Computed values

Compound  Symmetry  Method  Fraction of hole scattering due to polar phonons in the pure crystal at 900 K [%]  AMSET p-type PF_best/PF_worst at 900 K and the optimal doping for the best axis  Maximum p-type power factor along the best axis at 900 K from AMSET [μW/(cm K²)]  AMSET-predicted p-type electrical conductivity at a carrier density of 10¹⁹ cm⁻³ and T = 900 K [S/cm]  Hole drift mobility μ computed using AMSET at a carrier density of 10¹⁹ cm⁻³ and 900 K [cm²/(V s)]
MgAg2SiTe4  I-42m  AMSET without the carriers' screening of phonons (r2SCAN's bands fitted to HSE06's, with spin-orbit coupling)  92  1.9  19.2  25  16